With r2SCAN on r2SCAN+rVV10 geometries, we obtain for a Cl atom (in Cl4Si2; bonded to Si; Cl-Si 2.17 Å) of the adsorbed product of the step N-H* + N-Si(SiCl3)Cl2* → (N)2Si(SiCl3)Cl* + HCl (earlier: Si2Cl6 binds at N-H and loses Cl as HCl; SiCl3 = trichlorosilyl) on β-Si$_3$N$_4$(0001) termination carrying 6.0 NH$_2$ + 6.0 NH per nm² (surface concentration Γ = 0.67 nm⁻²) (remark: the product may have lower forms) a Bader charge of Cl (ground state) of -0.76 e, a Bader charge of Cl (with the core hole, counting its charge) of 0.00 e and an adsorbate's gain of Bader electrons with the core hole (which overstates the charge transfer) of 0.16. Calculations on an O vacancy near the a-Al$_2$O$_3$/c-In$_2$O$_3$(001) (bixbyite) interface (at a depth of 1.2 Å in amorphous Al$_2$O$_3$ from interface 1, with 2 Al and 1 In nearest neighbors) with HSE (remark: one site in one model) yield a net spin moment (charge state +2) of 0.00 μB and a shortest distance across the vacancy, Al-In (charge state +2) of 3.27 Å. With r2SCAN+rVV10, we obtain for the reaction Cl* + H* → HCl(g) (recombinative desorption) at neighbouring atoms of two dimers in one row (Si-Cl and Ge-H) on otherwise clean 2×1 surface of fully strained Si$_{0.5}$Ge$_{0.5}$(001) on Si, in-plane strain −2.0% (lateral cell area of 2.36 nm²) (remark: one random arrangement of the alloy) a zero-point correction to the reaction energy (to the separated products) of -0.07 eV. Calculations on tetragonal (P42/nmc) ZrO2 with Y on 6.25% of the cation sites and compensating vacancies on 1.56% of the O sites, with the dopants filling adjacent cation planes in turn, normal to the polar phase's b axis (stress-free, Zr30Y2O63 cell) with HSE (remark: not checked against measurements) yield a shortest edge of the pseudocubic cell of 5.093 Å, a middle edge of the pseudocubic cell of 5.096 Å and a longest edge of the pseudocubic cell of 5.184 Å. With PBE0-D3(BJ)/SMD//B3LYP-D4, we obtain for the aqueous cleavage of the Sn-O bond of Sn(CH3)(OH)2-OSn(OH)2CH3 (a cluster model of a tin-oxo resist) by oxalic acid (3 additional explicit waters, etchant concentration 1 mol/L, via initial coordination of the entering group to the metal) (remark: this method missed its lab check; the change with temperature is unreliable; the metal has fewer neighbors than in many solids, so may react far more easily than its film; the metal may hold too few waters; ωB97M-V's barriers on metals are below measured ones; forms with a further bridge, which can be much lower, were left out) a log10 of the Eyring rate per bond in s⁻¹ (80 °C, 1 mol/L of etchant) of 7.6. Calculations on an ordered monolayer of the alcohol C8H18O (R-OH → RO* + ½ H2, R = octyl) on W(110) (clean surface) (surface density 4.04 molecules per nm², 2 in each cell) with rev-vdW-DF2 (remark: this kind of calculation missed its lab check; such tilts were far too large) yield a mean tilt of the tails from the surface normal of 43.5 degrees. Calculations on zinc blende GaN doped with 41.7% Sc on the cation sites (relaxed lattice parameters and positions (zero stress), one Ga$_{28}$Sc$_{20}$N$_{48}$ SQS, no configurational averaging) with HSE06 on r2SCAN+rVV10 geometries (remark: not checked against measurements) yield an energy relative to the wurtzite phase of 37.3 meV per formula unit. Calculations on the C$_{i}$-H$_{i}$ complex in Si-I (charge -1, C1 symmetry, local vibrational mode: the 5th highest of 6) with r²SCAN yield a harmonic wavenumber of 693 cm-1, a harmonic wavenumber (¹³C in place of ¹²C at the defect's C) of 674 cm-1 and a harmonic wavenumber (³⁰Si in place of ²⁸Si at a Si 1.88 Å from the defect's C) of 689 cm-1. Calculations on the reaction Hf(N(CH3)2)2(NH2)* + H* → Hf(N(CH3)2)(NH2)* + HN(CH3)2* on Hf/N-terminated HfN(100) with r2SCAN+rVV10//rev-vdW-DF2 (remark: the same calculation in rev-vdW-DF2 missed its lab check; the program warned about an electronic state; a lower minimum lies just before the saddle; only an estimate, as no saddle converged) yield an activation barrier from the separately adsorbed reactants of 1.90 eV. Calculations on the reaction CH2CCHC(CH2)O* → CH2C(O)CHCCH* + H* on Mo(110) with harmonic transition-state theory on RPBE//rev-vdW-DF2 yield a log10 of the forward rate constant in s⁻¹ (200 °C) of 9.3, a log10 of the forward rate constant in s⁻¹ (300 °C) of 10.0, a log10 of the forward rate constant in s⁻¹ (400 °C) of 10.5 and a log10 of the backward rate constant in s⁻¹ (300 °C, per site at unit coverages) of 2.8. Calculations on an intermediate of the gas-phase silylation RhCp(CO)2 + SiH4 → Rh(SiH3)(CO)2 + CpH (singlet, Rh–C not yet broken, Rh–Si already formed, no other reacting bond present) with PW6B95-D3(BJ)//ωB97X-D3(BJ) (remark: not checked against measurements) yield an enthalpy at 298 K relative to the separated reactants of 75.5 kJ/mol. Calculations on the gas-phase reaction RuOF4 → RuOF3 + F with a collision-limit estimate on PBE0-D3(BJ) with Lindemann falloff (remark: not checked against measurements) yield a log10 of an upper bound on the rate constant in s⁻¹ (300 °C, in 100 Pa of N2) of -8.5. With rev-vdW-DF2, we obtain for adsorbed NH on the Ni-terminated (100) surface of δ-Ni$_2$Si (axis setting b < a < c) (lateral cell area: 1.05 nm²) a work function (1.0 per nm²) of 4.68 eV, a mean Bader charge per adsorbate (1.0 per nm²) of -1.10 e, a work function (3.8 per nm²) of 4.26 eV, a mean Bader charge per adsorbate (3.8 per nm²) of -1.12 e, a work function (5.7 per nm²) of 3.95 eV and a mean Bader charge per adsorbate (5.7 per nm²) of -1.11 e. With optB88-vdW//rev-vdW-DF2, we obtain for CH3C(O)CHCCHC* → CH2C(O)CHCCHC* + H* on Ir(111) (remark: not checked against measurements) a reaction energy (each species adsorbed separately) of -0.08 eV. Calculations on an O atom (bonded to 4 In; to 2 In and 1 Zn without the defect; 3.47 Å from the defect) at interstitial H (charge -1; as a hydroxyl; nearest metals In at 2.5 Å, Zn at 2.5 Å, In at 2.9 Å, Zn at 3.0 Å and In at 3.2 Å) in amorphous In-Ga-Zn oxide (In:Ga:Zn = 2:2:1) with r²SCAN (remark: such values missed their lab check; a learned potential made the glass; metals trap two of the electrons, and in HSE06 such forms are almost never as stable as charge +1; includes a lasting rearrangement of the glass) yield a quadrupole coupling C_Q of ¹⁷O of -1.41 MHz and a field-gradient asymmetry η of 0.86. Calculations on H interstitial in 1:2:1 (In:Ga:Zn) amorphous In-Ga-Zn oxide (171-atom cell, configuration 3, Fermi energy at the conduction band edge, ½H$_2$ reference) with DD-PBE0 (remark: a learned potential made the glass; not checked against measurements) yield a formation energy at the most stable site (charge +1) of -0.35 eV and a formation energy at the most stable site (charge -1, counting only the hydride at -1) of 0.23 eV. With r²SCAN, we obtain for an O atom (bonded to 2 In, 1 Ga and 1 Zn; to 2 In and 1 Ga without the defect; 2.79 Å from the defect) at an O vacancy holding one H (charge -1; as H on metal; the missing O was bonded to 1 In, 1 Ga and 1 Zn; nearest metals Zn at 1.6 Å, In at 2.0 Å, Ga at 2.5 Å, Zn at 3.1 Å and Zn at 3.5 Å) in amorphous InGaZnO4 (cooled at 270 K/ps) (remark: such values missed their lab check; a learned potential made the glass; it may ionize in a larger cell; metals trap two of the electrons, and in HSE06 such forms are almost never as stable as charge +1; includes a lasting rearrangement of the glass) a quadrupole coupling C_Q of ¹⁷O of 3.87 MHz and a field-gradient asymmetry η of 0.47. Calculations on V_O+SH near the interface of amorphous Al$_2$O$_3$ on amorphous InGaZnO$_4$ (in the amorphous Al$_2$O$_3$, 0.6 Å away from interface 1) with HISS (remark: one site in one model; the passivant doesn't stay bonded at the defect; includes a wider rearrangement of the stack; the same calculation in HSE06 missed its lab check) yield a transition level above valence band of amorphous InGaZnO4 (+3/+1) of 2.17 eV. With LDA on r2SCAN+rVV10 geometries, we obtain for a free-standing (100) film of 6 cation layers cut from body-centred tetragonal (P42/mnm) GaN (orientation referred to a 5.5 Å × 5.5 Å × 3.2 Å cell, 2×1 periodic cell, after adsorption of 2 H$_2$O per 35 Å² on each face) (remark: not checked against measurements; sensitive to the arrangement of H) a magnitude of the difference between its faces' vacuum levels of 0.01 eV. Calculations on initially clean Al(100) after adsorption of 3.1 H atoms per nm² (A = 1.27 nm² per surface cell) with RPBE//r2SCAN+rVV10 (remark: r2SCAN+rVV10 missed its lab check on level shifts) yield a work function of 4.19 eV and a change in work function from the unmodified surface of -0.05 eV. Calculations on the B$_{Mg}$-V$_{Mg}$ complex in B1 MgO (most favourable atomic arrangement for each defect charge) with HSE (remark: not checked against measurements) yield a change in formation energy at a hydrostatic volume change of -1.5% (charge -1, Fermi level at the valence band top) of 23 meV, a change in formation energy at a hydrostatic volume change of +1.5% (charge -1, Fermi level at the valence band top) of -35 meV, a change in formation energy at -2% biaxial strain in the (001) plane in the most favourable orientation (charge -1, Fermi level at the valence band top) of -170 meV, a change in formation energy at +2% biaxial strain in the (001) plane in the most favourable orientation (charge -1, Fermi level at the valence band top) of -189 meV, a change in formation energy at -1% strain under uniaxial stress along [110] in the most favourable orientation (charge -1, Fermi level at the valence band top) of -85 meV and a change in formation energy at +1% strain under uniaxial stress along [110] in the most favourable orientation (charge -1, Fermi level at the valence band top) of -102 meV. Calculations on the reaction 1/2 O2(g) → O(surface) on initially bare Ru(10-10), after adsorbing 26.2 O per nm² (0.92 nm² cell) with rev-vdW-DF2//r2SCAN+rVV10 (remark: r2SCAN+rVV10 missed its lab check; a rebuilt layer, which a real surface needn't reach; r2SCAN+rVV10's magnetism here may be an artefact) yield a mean reaction energy (from zero up to this coverage) of -1.79 eV and a mean reaction energy (from 17.4 per nm² up to this coverage) of -1.20 eV. Calculations on HfO$_2$, polar orthorhombic phase (Pca21) ((011) film, +3% biaxial strain, lowest-barrier unconstrained switching path found, 32 f.u.) with HSE06 on r2SCAN+rVV10 geometries (remark: not checked against measurements) yield a switching barrier of 29.7 meV per formula unit. With rev-vdW-DF2 on r2SCAN+rVV10 geometries, we obtain for one N2 molecule in amorphous hydrogenated silicon carbonitride (a-SiCN:H) containing 39 at.% hydrogen (Si$_{36}$N$_{22}$C$_{28}$H$_{54}$ model) (bottleneck of one simulation box, ring composition Si12C5N7, nearest atom of the unperturbed glass 1.42 Å from the center, minimum guest–host separation r(N···H) = 2.06 Å) (remark: not checked against measurements; the glass is a bond-switching model) a barrier to permeation (highest point of the easiest path through the glass, relative to the free gas) of 1.51 eV and a barrier to diffusion (highest point of the easiest path through the glass, relative to the lowest site) of 1.82 eV. Calculations on the gas-phase ligand exchange VOCl3 + Al(CH3)3 → VO(CH3)Cl2 + Al(CH3)2Cl with transition-state theory with Eckart tunneling on PBE0-D3(BJ)//ωB97X-D3(BJ) (remark: not checked against measurements; overstated, as the saddle lies below the reactants) yield a log10 of the rate constant in cm³ molecule⁻¹ s⁻¹ (100 °C, high-pressure limit) of -12.4, a log10 of the rate constant in cm³ molecule⁻¹ s⁻¹ (200 °C, high-pressure limit) of -13.1, a log10 of the rate constant in cm³ molecule⁻¹ s⁻¹ (300 °C, high-pressure limit) of -13.5 and a log10 of the rate constant in cm³ molecule⁻¹ s⁻¹ (400 °C, high-pressure limit) of -13.7. With transition-state theory on r2SCAN+rVV10, we obtain for the reaction O-[C3H9Si]* + MoCl5 → O-MoCl4* + [C3H9Si]Cl at a full inhibitor layer of (dimethylamino)trimethylsilane (bound by SiMe3(NMe2) + H* → SiC3H9* + C2H7N; 2.8 per nm²), less one molecule per cell, on amorphous SiO$_2$ surface with an OH density of 4.1 nm⁻² (surface cell area 1.45 nm², p = 10 Pa) (remark: not checked against measurements; an unconfirmed saddle; one patch of a glass that a learned potential made; the slab has a lower form; with estimated vibrations) a log10 of the net rate per site in s⁻¹, ignoring competing reactions (250 °C) of -12.4, a log10 of the net rate per site in s⁻¹, ignoring competing reactions (400 °C) of -9.8 and a log10 of the net rate per site in s⁻¹, ignoring competing reactions (550 °C) of -8.1. With B2GP-PLYP-D3(BJ)//ωB97X-D3(BJ), we obtain for the gas-phase dissociative electron attachment e⁻ + BMe2Br → BMe2 + Br⁻ (remark: not checked against measurements) a thermochemical threshold energy at 0 K of 1.27 eV. Calculations on a Zn atom (bonded to 5 O; 3.45 Å from the defect) at an O vacancy holding one H (charge -1; as H on metal; the missing O was bonded to 2 In and 1 Ga; nearest metals Ga at 1.7 Å, In at 2.1 Å, Zn at 2.7 Å, In at 3.4 Å and Zn at 3.5 Å) in amorphous InGaZnO_x (In/Ga/Zn molar ratio 4/2/3) with HSE06 on r2SCAN geometries (remark: such values missed their lab check; a learned potential made the glass; it may ionize in a larger cell; metals trap two of the electrons, and in HSE06 such forms are almost never as stable as charge +1; includes a lasting rearrangement of the glass; the sign means little, as η is near 1) yield a quadrupole coupling C_Q of ⁶⁷Zn of -18.0 MHz. With r2SCAN+rVV10, we obtain for monoclinic (P21/c) HfO2 with La on 12.5% of the cation sites and compensating vacancies on 3.12% of the O sites, with the dopants clustered on neighbouring sites (Hf$_{28}$La$_4$O$_{62}$ cell at its equilibrium lattice parameters) (remark: not checked against measurements) a shortest edge of the pseudocubic cell of 5.179 Å, a middle edge of the pseudocubic cell of 5.185 Å and a longest edge of the pseudocubic cell of 5.350 Å. Calculations on NO$_2$/Cu(111), clean surface (intact molecule, surface coverage 1.14 nm^-2) with rev-vdW-DF2 (remark: the same calculation in r2SCAN+rVV10 missed its lab check) yield an adsorption energy (negative if bound) of -1.60 eV. With HSE06+rVV10 on r2SCAN+rVV10 geometries, we obtain for a single Mn atom on unsupported graphene with a 5-7-7-5 Stone-Wales defect (remark: the same calculation in r2SCAN+rVV10 missed its lab check) a binding energy (at its deepest site, against the free atom, positive if bound) of 0.75 eV, an energy relative to the free atom (at the transition state for passing through) of 3.67 eV, an energy relative to an adatom on the pristine sheet (at its deepest site) of -0.72 eV and an energy relative to an adatom on the pristine sheet (at the transition state for passing through) of 3.71 eV. Experiment gives ZrSi2 (Cmcm) a work function of 3.8 eV (298 K). With RPBE//rev-vdW-DF2, we obtain for ZrSi$_2$(111) (Cmcm) (outer planes as cut: Si/Si2/Si/Zr at depths of 0.0/0.8/1.6/1.7 Å, axes: 3.7 × 14.8 × 3.7 Å) (remark: not checked against measurements) a work function of 4.69 eV.